First-principles data

OH-terminated α-cristobalite SiO2(101) with 4.9 single Si-OH groups per nm², band of the antisymmetric C-H stretch of CH3 bonded to N (the higher in wavenumber of 2 such; 2 modes per cell) at the reacting site after the step O-Mo(NMe2)3* → O-MoH(NMe2)2* + MeN=CH2 (earlier: Mo(NMe2)4 binds at O-H and loses NMe2 as HNMe2), 1.6 nm² cell by rev-vdW-DF2 (remark: not checked against measurements; the product may have lower forms) => infrared intensity (per cell, field normal to the surface) 1.7 km/mol
WSSe/WSSe bilayer whose lower layer has its Se side up and upper layer its Se side down (S-W-Se then Se-W-S from the bottom), sliding from AbA BcB to AbA CaC, at -2% biaxial strain, sites lettered from the bottom, anions in capitals by r2SCAN+rVV10 (remark: this method missed its lab check) => width of a shear domain wall (Frenkel-Kontorova model) 5.15 nm
O substituted for the threefold-coordinated N of a dangling bond backed by three Ga, near the interface of Si3N4 with the polar faces of Al0.25Ga0.75N, 1.0 Å into the Al0.25Ga0.75N from interface 2, the N face, (000-1), of Al0.25Ga0.75N against Si3N4 by HSE (remark: one site in one model; shallow levels aren't counted) => stable charge across the gap of Al0.25Ga0.75N 0.00 e
dangling bond on a germanium atom with two Ge and one O nearest neighbors, in the vicinity of the Al2O3/Ge(001) interface, 0.3 Å into the Ge from interface 2, the lower (001) face of Ge against Al2O3, total charge 0, reaction: Ge-H + HF → Ge-F + H2 by HSE (remark: one path at one site in one model; the products have a lower arrangement; not checked against measurements) => energy of the final state relative to the neutral passivated site alone and HF in the gas 1.09 eV